## silicon(IV) sulfide (P21/c)
r2SCAN+D4 results
bulk modulus K: 18 GPa

## Sc7HfV7O28(CO4) (Fmm2)
r²SCAN results
net spin moment: 0.00 Bohr magnetons per atom

## Ga4InRh4Li (P4/m)
r2SCAN+rVV10 results
formation energy per atom: -0.64 eV/atom

## GaFe3YB (P6/mmm)
r²SCAN results
shear modulus of elasticity: 79 GPa
Young's modulus: 196 GPa

## (110)-oriented L21 Co2MnAs surface
r²SCAN results
surface energy per unit area: 1.59 J m-2

## Hf6TlNa2N9 (P-31m), V(N)^{0} center
GGA-PBEsol results
total magnetic moment change ΔM upon vacancy formation: 0.00 Bohr magnetons

## Au2Ba2Ge (Immm)
r²SCAN results
shear modulus of elasticity: 14 GPa
Young's modulus: 39 GPa

## (100)-oriented Bi2SnMg surface (I-42d)
r2SCAN+rVV10 results
surface energy per unit area: 0.53 J m-2

## Mo12ZrLu6EuO48 (P1)
PBE0 results
remark: the magnetic order is undecided
largest site-resolved magnetic moment: 6.70 Bohr magnetons
spontaneous magnetization: 0.06 T

## ZnNa2SiSe3S (Pc)
r2SCAN+rVV10 results
volume: 23.9 Å³ per atom

## Zn3CuMg2 (P4332)
r²SCAN results
ρ: 5.55 g/cm^3
energy relative to competing phases: -14 meV per atom
atomisation energy per atom: 2.15 eV/atom
D(EF): 0.21 per eV per atom

## NbZn2Al (P4/mmm), (112) surface
r²SCAN results
surface energy per unit area: 2.05 J m-2

## 6H-SiC (P63mc)
DD-r2SCANH results
offset of the lowest direct gap above the band gap computed with DD-r²SCANH: 1.21 eV

## CaLaBiHfO6 (R3)
r²SCAN results
volume: 14.9 Å³ per atom

## Ba4Sb2Te (Pbam)
HSE results
theoretical band gap: 0.66 eV

## thallium bismuth ditelluride (R-3m), spin-paired calculation
r2SCAN+rVV10 results
formation energy per atom: -0.34 eV/atom

## Co2TiSi (Fm-3m), (110) surface
r²SCAN results
vacuum work function: 4.37 eV

## Bi23MoSbAs7Se24 (Cm)
r2SCAN+rVV10 results
remark: the magnetic order is undecided
largest site-resolved magnetic moment: 2.08 Bohr magnetons
spontaneous magnetization: 0.02 T
FM stabilisation energy against the most favourable competing order: 0.0 meV per magnetic atom

## (011)-oriented oxovanadium(IV) sulfate surface (Cc)
r2SCAN+U+rVV10 results
remark: may be polar
surface energy per unit area: 1.03 J m-2

## HfCs2O3 (Cmcm)
r²SCAN results
weighted surface energy of the Wulff shape: 0.41 J m-2
largest {hkl} Wulff area fraction: 46 %
Wulff shape flatness: 1.04
equilibrium crystal shape (ECS) elongation: 1.85
sphericity (Wulff construction): 0.89
formation energy of a 5 nm nanoparticle: -2.622 eV/atom

## Sc5Ta2N8 (Cmcm), (130) surface
r²SCAN results
surface energy per unit area: 1.52 J m-2

## AuKCsTeCl (Cmc21)
r²SCAN results
ρ: 4.94 g/cm^3
energy relative to competing phases: 47 meV per atom
atomisation energy per atom: 3.05 eV/atom
D(EF): 0.01 per eV per atom

## W4VAs (I4/mmm)
r²SCAN results
volume: 16.7 Å³ per atom

## Be3WN4 (Pmn21), V on Be's site
r2SCAN, against HSE06's band edges results
donor ionization energy ΔED from the conduction band edge: 0.98 eV
EA − EV: 3.59 eV
deepest-level depth for V: 1.96 eV

## InRu2Cr3Ge (P4/nmm)
r²SCAN results
remark: the magnetic order is undecided
largest site-resolved magnetic moment: 2.33 Bohr magnetons
spontaneous magnetization: 0.00 T
magnitude of the spin polarisation of the Fermi-level density of states: 0.00 %
FM stabilisation energy against the most favourable competing order: -95 meV per magnetic atom

## GeNb3S6 (P63/mcm)
r²SCAN results
formation energy per atom: -1.12 eV/atom

## (10-2)-oriented Ti9O2N8 surface (C2/m)
r²SCAN results
surface energy per unit area: 1.36 J m-2

## AlRe4Ta3 (I4/mmm)
GGA-PBEsol results
formation energy per atom: -0.31 eV/atom

## Np2P2H (Ibam)
r²SCAN results
volume: 18.8 Å³ per atom

## V8GaC4 (C2/m), (201) surface
r2SCAN+rVV10 results
vacuum work function: 4.15 eV

## GeTa2O6 (Cc)
HSE results
theoretical band gap: 3.38 eV

## tin(II) tetraborate (P2/c)
HSE results
theoretical band gap: 3.93 eV